First-principles data

WC gives a neutral Pt interstitial in PtSe [P42/m] (32-atom cell) a calculated gap between filled and empty levels of 0.000 eV. PBEsol gives a neutral missing Sb atom (v_Sb) (site 1 of 3) in In5 Sb3 Sn1 Te1 [P1, No. 1] (30-atom host supercell) a calculated gap between filled and empty levels of 0.000 eV. DD-RSH-CAM predicts that Re substituting for Sb (next to 6 Se) in Sb2Se2Te [R3m] (12.5% Re) (remark: doubtful: the moment doesn't fit the electron count, so bands are partly filled on this k-mesh) has a calculated gap between filled and empty levels of 0.000 eV, a net spin moment of the cell of 0.996 μB and a largest spin moment on one atom of 0.761 μB. HSE06 predicts that a neutral Sc antisite on the Te site (Sc_Te) (next to 3 Cu and 2 Sc) in Cs1 Cu2 Sc3 Te6 [C2/m, No. 12] (36-atom host supercell) (remark: doubtful: the moment doesn't fit the electron count, so bands are partly filled on this k-mesh) has a calculated gap between filled and empty levels of 0.000 eV, a net spin moment of the cell of 2.502 μB and a largest spin moment on one atom of 0.883 μB. r²SCAN predicts that a Si dopant on an As site (Si_As) in As2 Ca1 Mn2 [P3̄m1, No. 164] (1 of 12 replaced) has a calculated gap between filled and empty levels of 0.000 eV. PBE0 gives F6 Ir1 Na1 Rb1 [P312, No. 149] a calculated gap between filled and empty levels of 2.949 eV and a largest spin moment on one atom of 0.642 μB. HSE06 gives a neutral missing Cl atom (v_Cl) (site 2 of 3) in Cl7 Mo2 O2 Tl1 [Pmmn, No. 59] (24-atom host supercell) a calculated gap between filled and empty levels of 0.627 eV, a net spin moment of the cell of 3 μB and a largest spin moment on one atom of 0.867 μB. HSE06 predicts that O substituting for N (site 2 of 4) in Ga7N4P3 [Cm] (1 in 12) has a calculated gap between filled and empty levels of 0.000 eV. LDA predicts that Hf substituting for Ca (next to 4 As and 6 Pt) in CaPtAs [Pmc21] (1 in 8) has a calculated gap between filled and empty levels of 0.000 eV. PBEsol gives a Ru dopant on a Si site (Ru_Si) in orthorhombic SiSe₂ [Ibam, No. 72] (1 of 12 replaced) a calculated gap between filled and empty levels of 0.291 eV. r2SCAN+rVV10 gives a neutral Si vacancy (site 5 of 13) in Sn3Si13 [Cm] (32-atom cell) a calculated gap between filled and empty levels of 0.000 eV. r²SCAN predicts that Bi substituting for Zr in a sheet of ZrNbSe4 (1 in 6) has a calculated gap between filled and empty levels of 0.000 eV. HSE06 predicts that a Ta dopant on a Nb site (Ta_Nb) in a sheet of Nb1 S8 Sn3 (1 of 4 replaced) (remark: doubtful) has a calculated gap between filled and empty levels of 0.000 eV. r²SCAN predicts that a Si dopant on a C site (Si_C) in C1 Se1 Y2 [P6₃/mmc, No. 194] (1 of 8 replaced) has a calculated gap between filled and empty levels of 0.000 eV. PBEsol gives a C dopant on a N site (C_N) in In1 N2 Sc1 [P4̄m2, No. 115] (1 of 16 replaced) a calculated gap between filled and empty levels of 0.251 eV. PBEsol predicts that Hg2 Se3 Te1 Zn2 [P4̄m2, No. 115] has a calculated gap between filled and empty levels of 0.000 eV. HSE06 predicts that a Bi dopant on a Pb site (Bi_Pb) in Hg1 Na1 Pb1 Sb1 [F4̄3m, No. 216] (x_Bi = 25%) has a calculated gap between filled and empty levels of 0.000 eV. r2SCAN+D3(BJ) predicts that a neutral missing As atom (v_As) (site 2 of 3) in As7 In8 Sb1 [I4̄2m, No. 121] (32-atom host supercell) has a calculated gap between filled and empty levels of 0.000 eV. optPBE-vdW predicts that W2O3I4 [P-1] has a calculated gap between filled and empty levels of 0.000 eV. r2SCAN+rVV10 gives Ac4 Mg2 N1 Ni2 O11 [P4/mmm, No. 123] (middle dopant pair) (remark: doubtful: the cell's symmetry or starting geometry may have kept it from a lower structure) a calculated gap between filled and empty levels of 0.101 eV. HSE06 gives a Te dopant on a Sb site (Te_Sb) (site 1 of 3) in As2 In7 P2 Sb3 [P1, No. 1] (1 of 6 replaced) a calculated gap between filled and empty levels of 0.000 eV. BEEF-vdW predicts that C substituting for As in SC16 GaAs [Pa-3] (12.5% C) has a calculated gap between filled and empty levels of 0.000 eV. MS1 gives a neutral missing As atom (v_As) (site 4 of 4) in Al1 As4 In5 P2 [P3m1, No. 156] (48-atom host supercell) (remark: doubtful: the moment doesn't fit the electron count, so bands are partly filled on this k-mesh) a calculated gap between filled and empty levels of 0.000 eV. revM06 gives a neutral missing P atom (v_P) (next to 1 Al, 2 Ga and 1 In) in Al1 Ga1 In2 P4 [Pc, No. 7] (32-atom host supercell) a calculated gap between filled and empty levels of 1.608 eV, a net spin moment of the cell of 1 μB and a largest spin moment on one atom of 0.183 μB.